DFT results

Compound	System	Method	Remark	E(+2/0) − Ev, m-HfO₂ [eV]	E(0/-1) − Ev, m-HfO₂ [eV]
an O vacancy near the interface of monoclinic HfO2(001) on amorphous SiO2	2.5 Å into the monoclinic HfO2 from interface 1, at a site bonded to 4 Hf	r2SCAN	one site in one model; the same calculation in HSE06 missed its lab check	2.78	4.26